Simulation summary

[r2SCAN meta-GGA] SnCu₅Si (P4/mmm, no. 123): a-axis lattice constant = 3.980 angstrom, unit-cell edge length c = 6.141 angstrom, mass density = 7.929 g/cc, ⟨d_NN⟩ = 2.455 angstrom
[HSE06 hybrid DFT] Bi₅Ta₃In (P6/mmm, no. 191) (remark: doubtful: it includes the strain energy of another functional's geometry): formation energy per atom = 0.11 eV/atom
[r2SCAN meta-GGA] Rh₅Nb (Cmmm, no. 65), (010) in-plane biaxial strain of -2.4%: V/N = 13.9 Å3/atom
[DFT (PBEsol)] PtZr₃ (Cmcm, no. 63): mass density = 9.477 g/cc, ⟨d_NN⟩ = 2.730 angstrom, a-axis lattice constant = 3.294 angstrom, unit-cell parameter b = 10.60 angstrom, unit-cell edge length c = 9.413 angstrom, average distance from the Zr site to the atoms in its nearest-neighbour shell = 3.098 angstrom